First-principles data

crystal	space group	case	method	calculated band gap [eV]
TiSiO4	P2	+3% shear strain between [100] and [001]	B3LYP	6.02